First-principles data

compound  space group  theory  result
monoclinic FrRb(O2)2  No. 12  DFT-r2SCAN  mean Bader effective charge QB of Fr 0.90 e; mean Bader effective charge QB of Rb 0.89 e; mean Bader effective charge QB of O -0.45 e
tetragonal InPaGe2O8  No. 119  DFT-r2SCAN  mean Bader basin volume V_Bader of In 11.1 Å³; mean Bader basin volume V_Bader of Pa 14.5 Å³; mean Bader basin volume V_Bader of Ge 8.0 Å³; mean Bader basin volume V_Bader of O 13.9 Å³